Simulation summary

bare Cu(111), Cl atom (in Cl2OP; bonded to P, and to Cu of the surface) of reacted POCl3 (split into Cl2OP (on Cu) and Cl (on Cu)), coverage 1.14 per nm² / RPBE ΔSCF on r2SCAN+rVV10 geometries (remark: its lab check passed, but had no case like this; other products may be lower) / Cl 2p3/2 XPS peak position on a Fermi-referenced binding-energy scale calibrated with one measured line: 198.75 eV
a free-standing (101) film of 6 cation layers cut from tetragonal (P42/nmc) Hf0.5Zr0.5O2, indexed on a 3.6 × 3.6 × 5.2 Å cell, Hf and Zr in alternate planes, bare, doped with 1 La for Hf and 1 interstitial H per 45 Å² cell, dopants in the second cation layer / r2SCAN on r2SCAN+rVV10 geometries (remark: not checked against measurements; the doped film is only metastable) / E_sol (from H2O and hexagonal La2O3, releasing m-HfO2): -0.180 eV per La / dopant-induced shift in the vacuum-level step ΔE_vac (dopant side minus far side): 0.03 eV
aluminum-doped 4H-SiC (P6_3mc) containing 1.0×10²¹ cm⁻³ of substitutional Al_C (2.08% of that sublattice), periodic array of neutral dopants, site beside 4 Si (hexagonal), at the undoped r2SCAN lattice, site symmetry 3m, no spin-orbit coupling / HSE06 on r2SCAN geometries (remark: not checked against measurements; another form is close in energy, and other methods may prefer it; one dopant per cell can't show mixed charge states) / ratio of free-carrier concentration in the host bands to dopant concentration: 0.00
electron-induced loss of a singly charged oxygen cation from gas-phase MoO2Br leaving neutral MoOBr and 2 free electrons / r2SCAN-D4//ωB97X-D3(BJ) (remark: not checked against measurements) / 0 K thermochemical threshold energy: 20.16 eV
alpha-Al2O3, Cu atom occupying an Al lattice site, charge +1, spin 1/2, about C1 symmetry, nucleus: O with 3 Al at 1.88 to 1.98 Å and 1 Cu at 1.99 Å, 1.99 Å from the atom with the most spin / DFT-HSE06 / a_iso(¹⁷O): -42.0 MHz / ¹⁷O axial hyperfine parameter b with A∥ = a + 2b: -31.3 MHz / eQV_zz/h at the ¹⁷O nucleus: -4.35 MHz / quadrupole asymmetry parameter: 0.74 / integrated spin magnetization in the atom's Voronoi volume: 0.177 electrons / s-projected spin magnetization within the atom's PAW sphere: 0.006 electrons
Re in P6_3/mmc, #194, Ni diffusion via vacancies, on Re's site, paired with a vacancy of Re / DFT-r2SCAN (remark: not checked against measurements) / migration energy in the (001) plane: 1.94 eV / upper limit on the migration energy for diffusion in all three dimensions: 2.04 eV / maximum saddle-point energy of the dopant-moving jumps, with the lowest dopant–vacancy pair as zero: 1.94 eV / impurity–vacancy binding energy (positive if attractive): 0.10 eV
Pt in Fm-3m, #225, N interstitial migration / RPBE on rescaled r2SCAN geometries (remark: the same calculation in r2SCAN missed its lab check on diffusivities; run without spin, though r2SCAN would give the crystal moments) / migration barrier for 3D diffusion without ZPE correction: 1.60 eV / 3D diffusion barrier with r2SCAN zero-point correction: 1.56 eV
O2 adsorbed on Co(0001) / RPBE//rev-vdW-DF2 (remark: the same calculation in rev-vdW-DF2 missed its lab check; some starts fell apart, so it may be short-lived) / energy of adsorption (negative = exothermic): -0.15 eV / reaction energy of formation from gaseous H2O and gaseous H2: 4.57 eV
reaction CH3CH2CH2C* → CH3CH2CHC* + H* on Si-terminated ZrSi2(021) (axes c < a < b) / optB88-vdW//rev-vdW-DF2 (remark: the same calculation in rev-vdW-DF2 missed its lab check) / forward activation barrier from the adsorbed reactant: 0.77 eV
a Si dangling bond (backed by two C and one N) near the interface of nitrided SiO2 on 4H-SiC(11-20), 0.6 Å into the 4H-SiC from interface 1, total charge 0, reaction: Si• + H2O → Si-OH + H / LC-ωPBE (remark: one path at one site in one model; an end point may not be fully relaxed; more than one step, with one saddle converged; not checked against measurements) / ETS − EIS: 0.92 eV / Ea,rev: 0.95 eV
V2N in P-31m, Al migration by the interstitial mechanism / DFT-r2SCAN / Bader charge on Al at the saddle point: 1.16 e / local magnetic moment on Al in the transition state: 0.0 μB / relaxation volume ΔV_rel at the transition state: 13.0 Å³ / d_min(Al-N) at the TS: 1.96 Å / d_min(Al-V) at the TS: 2.24 Å
wurtzite-structure GaN containing 4.17 at.% magnesium and 4.17 at.% germanium relative to total cations, stress-free, one quasi-random Ga44Mg2Ge2N48 cell, single domain / r2SCAN+rVV10 / clamped-ion e33: -0.84 C m⁻² / internal-strain part of the piezoelectric stress constant e33: 1.65 C m⁻² / C33 (clamped-ion): 459 GPa
the reaction cyclo[CH(O)CHCH2CHCHCH]* + O* → cyclo[CCH(O)CHCH2CHCH]* + OH* on Ir(211) / rev-vdW-DF2 (remark: not checked against measurements) / reaction energy relative to isolated adsorbed species, without coadsorbate interactions: 0.37 eV
Sc-doped wurtzite AlN with Sc on 12.5% of cation sites, stress-free, one quasi-random Al42Sc6N48 cell, single domain / DFT-HSE06 / e33: 1.86 C m⁻² / e31: -0.66 C m⁻² / e15: -0.30 C m⁻² / thin-film piezoelectric stress constant e31,f (clamped): -1.41 C m⁻²
gaseous WHF3⁻, doublet, anion of: trifluorohydridotungsten / ωB97X-D3(BJ) (remark: a ground state's spin is unsure) / largest fluorine–tungsten–hydrogen bond angle: 180 deg
a-Ga-Zn-O (cation ratio Ga:Zn = 1:2), Zn atom (bonded to 4 O; 2.63 Å from the defect) at an O vacancy holding two H (charge 0; as two H on metals; the missing O was bonded to 1 Ga and 3 Zn; nearest metals Zn at 1.6 Å, Ga at 1.9 Å, Zn at 1.9 Å, Zn at 3.0 Å and Zn at 3.2 Å) / DFT-r2SCAN (remark: not checked against measurements; a learned potential made the glass; with the core hole its sign may differ) / initial-state Zn 1s core-level shift (CLS) from the mean Zn binding energy in the defect-free film: -0.14 eV / initial-state chemical shift of the Zn 1s XPS binding energy from the same atom's defect-free value: -0.10 eV
MnP-type PtSi(010) with 7.5 O/nm² at its interface with another MnP-type PtSi(010), listed from the bottom up, close-packed rows parallel / DFT-PBEsol (remark: the same calculation in r2SCAN missed its lab check; an idealized interface; the parted faces rebuild; a lower structure may exist) / work of separation along the weakest cleavage plane: 1.33 J m-2
a-In-Ga-O (cation ratio In:Ga = 2:1), O atom (bonded to 5 In; 3.21 Å from the defect) at an O vacancy (charge 0; the missing O was bonded to 4 In; nearest metals In at 1.9 Å, In at 2.1 Å, In at 2.2 Å, In at 2.6 Å and In at 3.6 Å) / HSE06 on r2SCAN geometries (remark: such values missed their lab check; a learned potential made the glass; it may ionize in a larger cell) / ¹⁷O quadrupole coupling C_Q (eQV_zz/h): -2.00 MHz
lone bismuth atom on a free-standing one-layer 1H-WS2 membrane with a top-side S vacancy dimer / HSE06+rVV10 on r2SCAN+rVV10 geometries (remark: the same calculation in r2SCAN+rVV10 missed its lab check) / maximum binding energy over all sites, relative to the free atom (positive = bound): 3.26 eV / saddle-point energy for passing through, measured from the free-atom limit: 4.59 eV / energy relative to an adatom on the pristine sheet at its deepest site: -2.94 eV / energy at the top of the pass-through path measured from the adatom state on the pristine monolayer: 4.91 eV
amorphous HfF4, top Hf atom (originally bonded to 6 F) carrying 4 I (the surface has 4 F fewer), 1.39 nm² cell / r2SCAN+rVV10 (remark: a state may be metastable; one site of one small amorphous model) / q_Bader(Hf): 2.28 e / total ligand charge by Bader partitioning: -1.95 e / Hf atom outward displacement: 0.66 Å / shortest bond length between the Hf atom and the surface: 2.13 Å / residual coordination number of the Hf atom to the surface: 2
Ir(CH3C(CH2)CH3)F5* → IrF5* + CH3C(CH2)CH3* on the Al/Ir-terminated IrAl(110) surface / harmonic transition-state theory on r2SCAN+rVV10//rev-vdW-DF2 (remark: the same calculation in rev-vdW-DF2 missed its lab check on barriers; the path may rise further; only an estimate, as no saddle converged) / log10 kf(200 °C) in s⁻¹: 10.3 / log10 kf(300 °C) in s⁻¹: 10.7 / log10 kf(400 °C) in s⁻¹: 10.9 / log10 of the site-normalized backward rate constant in s⁻¹ at unit coverages, 300 °C: 3.5
the reaction RuCl2(CO)2* → RuCl2(CO)* + CO* on Ru/Si-terminated CsCl-type RuSi(110) / RPBE//rev-vdW-DF2 (remark: further bonds break past the saddle) / forward activation barrier from the adsorbed reactant: 0.64 eV
substitutional Ru at a top-layer Al site of the Al-terminated Al3Ti(110) surface / BEEF-vdW on rescaled rev-vdW-DF2 geometries (remark: the same calculation in rev-vdW-DF2 missed its lab check on pure metals) / Ru_Al defect formation energy with chemical potentials from solid Ru and solid Al: 0.58 eV / E_seg (vs. equivalent site 5.4 Å deep, negative when this site is preferred): 0.27 eV
the aqueous cleavage of the Si-N bond of SiH2(NH2)-NHSiH3 (a cluster model of hydrogen-rich nitride or polysilazane) by water (helped by H3PO4), 3 further explicit waters, etchant at 1 mol/L, associative path / PBE0-D3(BJ)/SMD//B3LYP-D4 (remark: this method missed its lab check; probably overstates the barrier, as another protonated group would leave first; ωB97M-V's Si-N barriers are far below those from measured etch rates) / Gibbs free energy barrier at 25 °C (largest rise from the reactants or any preceding minimum): 34.7 kJ mol⁻¹ / log10(k_Eyring/s⁻¹) per bond at 25 °C with 1 mol/L etchant: 6.7
the gas-phase reaction CoCp(CO)(SMe2) → CoCp(CO) + Me2S / a collision-limit estimate on ωB97M(2)//PBE0-D3(BJ) (remark: not checked against measurements; far from the other functionals; a ground state's spin is unsure) / log10(k∞,max/s⁻¹) at 200 °C: -5.3 / log10(k∞,max/s⁻¹) at 300 °C: -0.9 / log10(k∞,max/s⁻¹) at 400 °C: 2.1
the reaction NHNH* → NHN* + H* on Rh(211) / rev-vdW-DF2 (remark: not checked against measurements) / reaction energy relative to isolated adsorbed species, without coadsorbate interactions: -0.27 eV
CH3CH2CH2 adsorbed on the Ru (10-11) facet / rev-vdW-DF2 / Bader charge on the adsorbate (net): -0.24 e / Δφ on adsorption at 0.93 nm² per adsorbate: -0.86 eV / highest adsorbate normal-mode frequency (harmonic approximation): 3013 1/cm
a-Ta2O5 slab with 4.7 surface OH per nm², reaction O-H* + HfCl4 → O-HfCl3* + HCl at a full inhibitor layer of butanethiol (bound by BuSH + OH* → C4H9S* + H2O; 3.1 per nm²), 1.27 nm² cell, gas at 10 Pa / transition-state theory on optB88-vdW//r2SCAN+rVV10 (remark: not checked against measurements; an unconfirmed saddle; one patch of a glass that a learned potential made; the slab has a lower form; with estimated vibrations) / common logarithm of the net per-site reaction rate in s⁻¹ at 150 °C, competition from other reactions ignored: 3.9 / common logarithm of the net per-site reaction rate in s⁻¹ at 250 °C, competition from other reactions ignored: 4.1 / common logarithm of the net per-site reaction rate in s⁻¹ at 350 °C, competition from other reactions ignored: 4.0
α-GaN, H interstitial defect next to an As atom occupying a N lattice site, in its lowest form at each charge / DFT-HSE06 (remark: not checked against measurements) / Ω_rel for q = +1 with EF at the valence-band maximum: 22.5 Å³ / relaxation volume (charge state +1, electron reservoir at the CBM): 28.6 Å³ / gradient of formation energy against tensile biaxial strain, (001) plane, charge +1, p-type limit (EF at VBM): -527 meV/% / minimum ∂E_form/∂ε over orientations, uniaxial tension along [100] with lateral relaxation, charge state +1, Fermi level at Ev: -195 meV/% / maximum strain derivative of the defect formation energy over orientations, uniaxial tension along [100], charge state +1, Fermi level at the VBM: -148 meV/%
originally adsorbate-free Ge(100) with buckled dimer rows in p(2×2) order, with 6.3 HBr nm⁻² added by adsorption, 1.28 nm² cell / rev-vdW-DF2//r2SCAN+rVV10 (remark: a rebuilt layer, which a real surface needn't reach; r2SCAN+rVV10 missed its lab check on level shifts) / vacuum level offset between the modified and unmodified surfaces (modified minus unmodified), referenced to the bulk-like region of the slab: 0.96 eV
Al(CH3)Cp adsorbed on Al-terminated Al3Ta(110) / rev-vdW-DF2 (remark: this method missed its lab check) / reaction energy of formation from solid aluminum, gaseous CH4 and gaseous H2: 5.42 eV
amorphous indium gallium zinc oxide with an atomic ratio of In:Ga:Zn = 2:1:1, O atom (of a hydroxyl; neighbours Zn at 2.04 Å (which has 4 O), In at 2.14 Å (6 O), Ga at 2.18 Å (5 O); H at 1.022 Å; 1.02 Å from the defect) at interstitial H (charge +1; as a hydroxyl; nearest metals Zn at 2.4 Å, Ga at 2.5 Å, In at 2.6 Å, In at 2.7 Å and In at 2.7 Å), 1 eV broadening, energy scale calibrated to ZnO's measured peak / LAK with a full core hole on r2SCAN geometries (remark: not checked against measurements; a learned potential made the glass) / O K-edge σ_abs at peak 1 of 2: 0.83 Mb / O K-edge absorption cross section at the 2nd of 2 peaks: 1.44 Mb